Computed values

When Al(CH3)3* → Al(CH3)2* + CH3* on Cl-precovered (5.9 nm⁻²) Al/Rh-terminated RhAl(110) (1.01 nm² of surface per periodic cell) is calculated with optB88-vdW//rev-vdW-DF2 (remark: this method puts whole depositions too far uphill; the layer rearranges into a higher form than its reference, and a lower one may exist), the reaction energy for separately adsorbed reactants and products is -0.42 eV. When the reaction Al(C2H5)2(EtCp)* → Al(C2H5)2* + (EtCp)* on Al-terminated Ni2Al3(10-11) is calculated with optB88-vdW//rev-vdW-DF2 (remark: this method puts whole depositions too far uphill; an adsorbate's ring lies on the surface, and has nearly left its metal), the reaction energy for separately adsorbed reactants and products is -0.50 eV. When the etch step *Al + *OH + HF(g) + H2O(g) → *Al-F + H2O(g) + H2O(g) (HF turning OH into H2O, with H2O as the proton's relay) on hydroxylated α-Al2O3(0001), with 15.3 bridging OH per nm² (1.37 nm² cell) is calculated with rev-vdW-DF2//r²SCAN+rVV10 (remark: not checked against measurements; a surface atom is also pulled from its site), the ΔE_rxn (separated reactants → separated products) is 1.61 eV and the energy of reaction from the isolated reactants to the adsorbed products, without desorption is -0.13 eV. When the dissociation of adsorbed N2O to adsorbed N2 and O on Ru(0001) with 2.5 preadsorbed acetylacetonate ligands per nm² (1.59 nm² cell, acac: acetylacetonate) is calculated with rev-vdW-DF2 (remark: not checked against measurements), the reaction energy for separately adsorbed reactants and products is -2.64 eV. When the reaction O-Ga(NMe2)2* + H2O → O-Ga(NMe2)(OH)* + HNMe2 (co-reactant's ligand exchange; following O-H* + Ga(NMe2)3 → O-Ga(NMe2)2* + HNMe2; the grafted Ga is bonded to one O and one OH of the surface) on hydroxylated β-Ga2O3(010), with 5.8 terminal OH and 5.8 bridging OH per nm² (1.37 nm² cell) is calculated with ωB97M-V//r²SCAN+rVV10 (remark: not checked against measurements; other bonds change too), the ΔE_rxn from the separated reactants to the separated products is -0.06 eV and the desorption energy of the volatile product is 0.76 eV. When the reaction C2H5* → C2H4* + H* on Si/Ti-terminated C54-TiSi2(131) (axes a < b < c) is calculated with r²SCAN+rVV10//rev-vdW-DF2 (remark: not checked against measurements), the reaction energy for separately adsorbed reactants and products is 0.18 eV. We ran PBE0-D3(BJ) on r²SCAN+rVV10 geometries on the reaction Sn-O + NH3 → Sn-NH2 + H-O of one molecule with one Sn-O bond in a-SnO2 (attack at the Sn of one SnO6 unit, on a typical 2.12 Å bond whose leaving O is shared by 4 Sn at 95°, 100° and 117° to it) (remark: the same calculation in r2SCAN+rVV10 missed its lab check on reaction energies; a learned potential made the glass; other bonds change too; the search is unsure in glasses with a metal) and found that its energy of reaction from the separated gas molecule and glass, negative when energetically favored is 1.75 eV. We ran rev-vdW-DF2 on r²SCAN+rVV10 geometries on the reaction Al-O + HBr → Al-Br + H-O of one molecule with one Al-O bond in amorphous Al3O3N (at one 1.76 Å bond picked as typical, with the attacked Al bonded to 2 O and 2 N, and the leaving O to 3 Al at angles of 93° and 137° to the bond) (remark: the same calculation in r2SCAN+rVV10 missed its lab check on reaction energies; a learned potential made the glass; other bonds change too; the search is unsure in glasses with a metal; the attacked bond doesn't fully break) and found that its energy of reaction from the separated gas molecule and glass, negative when energetically favored is 3.04 eV.